Computed values

* Pt9 Rh2 Zn1 [P4/mmm]: DFT-r2SCAN mean Bader basin volume (Rh) 13.4 Å³, mean Bader basin volume (Pt) 15.8 Å³, mean Bader basin volume (Zn) 9.7 Å³
* Cu3PO4 [P-3m1]: DFT-r2SCAN mean Bader basin volume (Cu) 12.0 Å³, mean Bader basin volume (P) 2.8 Å³, mean Bader basin volume (O) 13.0 Å³
* Fe2 Ra1 Se3 [Pm]: r²SCAN+rVV10 mean Bader basin volume (Ra) 32.0 Å³, mean Bader basin volume (Fe) 12.6 Å³, mean Bader basin volume (Se) 31.9 Å³
* H4 Pd1 Sr2 [Pnma]: DFT-r2SCAN mean Bader basin volume (Sr) 19.3 Å³, mean Bader basin volume (Pd) 23.9 Å³, mean Bader basin volume (H) 9.7 Å³